Computed values

formula	space group	system	method	result
Cr$_2$Ba$_3$S$_6$	R$\bar{3}$c, rhombohedral	(11$\bar{2}$0) facet, top layer 2 Ba, then 2 S	r²SCAN	surface relaxation Δz of the outer Ba atoms (relative to the slab center, outward positive) -0.23 Å
Cu$_3$PSe$_4$	Pmn2$_1$, orthorhombic	(010) facet, top layer Cu$_2$Se$_2$, then PSe	r²SCAN	surface relaxation Δz of the outer Cu atoms (relative to the slab center, outward positive) -0.70 Å; surface relaxation Δz of the outer Se atoms (relative to the slab center, outward positive) 0.06 Å
ZnPtRhCa$_2$	Imm2, orthorhombic	(010) facet, top layer Ca, then RhPtZn	r²SCAN	surface relaxation Δz of the outer Ca atoms (relative to the slab center, outward positive) -0.16 Å
Y$_5$SbTe$_5$	C2/m, monoclinic	(101) facet, top layer Y$_5$SbTe$_5$, then Y$_5$SbTe$_5$	r2SCAN+rVV10	surface relaxation Δz of the outer Sb atoms (relative to the slab center, outward positive) 0.19 Å